Simulation summary

We ran ωB97X-D3(BJ) on the gas-phase adduct of PtH2F4 with H2 preceding protonolysis to PtH3F3 and HF (singlet) and found that its relative entropy at 298 K and 1 bar (vs. separated reactants) is -71.7 J/(mol K) and its total Hirshfeld charge of the reactant 1 fragment is 0.00 e. We ran ωB97X-D3(BJ) on the reactant complex of the gas-phase oxidative addition Rh(hfac)(CO) + SiH2Cl2 → RhH(SiHCl2)(hfac)(CO) (singlet; hfac: hexafluoroacetylacetonate) and found that its relative entropy at 298 K and 1 bar (vs. separated reactants) is -179.0 J/(mol K), its rhodium–chlorine interatomic distance for the additional bond joining the reactants is 2.29 Å, its Mayer bond order for the additional inter-reactant Rh-Cl bond is 0.90 and its total Hirshfeld charge of the reactant 1 fragment is 0.21 e. We ran ωB97X-D3(BJ) on the encounter complex of MoBr4 and CH3OH en route to the oxidative-addition product MoH(CH3O)Br4 in the gas phase (triplet) and found that its relative entropy at 298 K and 1 bar (vs. separated reactants) is -143.7 J/(mol K), its total Hirshfeld charge of the reactant 1 fragment is -0.18 e and its summed atomic spin populations Σρ_spin of the reactant 1 fragment is 1.96. When the reactant complex of the gas-phase oxidative addition Rh(C2H4)2(acac) + PH3 → RhH(C2H4)2(acac)(PH2) (singlet; acac: acetylacetonate) is calculated with ωB97X-D3(BJ), the relative entropy at 298 K and 1 bar (vs. separated reactants) is -148.9 J/(mol K) and the total Hirshfeld charge of the reactant 1 fragment is -0.21 e. When the product complex of the gas-phase ligand exchange WO2Cl2 + Al(N(CH3)2)3 → WO2(N(CH3)2)Cl + Al(N(CH3)2)2Cl (singlet) is calculated with ωB97X-D3(BJ), the relative entropy at 298 K and 1 bar (vs. separated reactants) is -186.2 J/(mol K), the tungsten–nitrogen interatomic distance for the additional bond joining the reactants is 2.20 Å, the Mayer bond order for the additional inter-reactant W-N bond is 0.60, the oxygen–aluminum interatomic distance for the additional bond joining the reactants is 1.80 Å, the Mayer bond order for the additional inter-reactant O-Al bond is 0.81 and the total Hirshfeld charge of the reactant 1 fragment is -0.30 e. We ran ωB97X-D3(BJ) on the prereaction complex for the ligand exchange RhHCl2(g) + SiH4(g) → RhH2Cl(g) + SiH3Cl(g) (triplet) and found that its relative entropy at 298 K and 1 bar (vs. separated reactants) is -137.5 J/(mol K), its rhodium–silicon interatomic distance for the additional bond joining the reactants is 2.60 Å, its Mayer bond order for the additional inter-reactant Rh-Si bond is 0.36, its rhodium–hydrogen interatomic distance for the additional bond joining the reactants is 2.19 Å, its Mayer bond order for the additional inter-reactant Rh-H bond is 0.13 and its total Hirshfeld charge of the reactant 1 fragment is -0.13 e. When the product complex of the gas-phase silylation Rh(MeCp)(chd) + SiH4 → Rh(SiH3)(chd) + MeCpH (singlet; MeCpH: 1-methylcyclopentadiene, chd: 1,3-cyclohexadiene) is calculated with ωB97X-D3(BJ), the relative entropy at 298 K and 1 bar (vs. separated reactants) is -168.3 J/(mol K) and the total Hirshfeld charge of the reactant 1 fragment is 0.16 e. When the complex of TiH2F2 with AlH2F formed when TiHF3 and AlH3 exchange ligands in the gas phase (singlet) is calculated with ωB97X-D3(BJ), the relative entropy at 298 K and 1 bar (vs. separated reactants) is -144.2 J/(mol K), the fluorine–aluminum interatomic distance for the additional bond joining the reactants is 1.82 Å, the Mayer bond order for the additional inter-reactant F-Al bond is 0.58 and the total Hirshfeld charge of the reactant 1 fragment is -0.07 e. When the product complex of the gas-phase silylation Ni(Me-amd)2 + SiH4 → Ni(Me-amd)(SiH3) + HMe-amd (singlet; HMe-amd: N,N'-dimethylacetamidine, Me-amd: N,N'-dimethylacetamidinate) is calculated with ωB97X-D3(BJ), the relative entropy at 298 K and 1 bar (vs. separated reactants) is -139.0 J/(mol K) and the total Hirshfeld charge of the reactant 1 fragment is 0.10 e. We ran ωB97X-D3(BJ) on the product complex for the gas-phase protonolysis reaction SiF(OCH3)3 + CH3OH → Si(OCH3)4 + HF (singlet) and found that its relative entropy at 298 K and 1 bar (vs. separated reactants) is -138.7 J/(mol K) and its total Hirshfeld charge of the reactant 1 fragment is -0.09 e. We ran ωB97X-D3(BJ) on an intermediate species in the vapor-phase ligand exchange of WH(O)2Cl with BH3 producing WH2(O)2 and BH2Cl (singlet, whose only reacting bonds are the old W-Cl and the new W-H, off the path) and found that its relative entropy at 298 K and 1 bar (vs. separated reactants) is -132.2 J/(mol K), its oxygen–boron interatomic distance for the additional bond joining the reactants is 1.36 Å, its Mayer bond order for the additional inter-reactant O-B bond is 1.11 and its total Hirshfeld charge of the reactant 1 fragment is -0.07 e. We ran ωB97X-D3(BJ) on the reactant complex of the gas-phase ligand exchange Mo(CH3)3F3 + Al(CH3)3 → Mo(CH3)4F2 + Al(CH3)2F (singlet) and found that its relative entropy at 298 K and 1 bar (vs. separated reactants) is -172.6 J/(mol K) and its total Hirshfeld charge of the reactant 1 fragment is 0.31 e.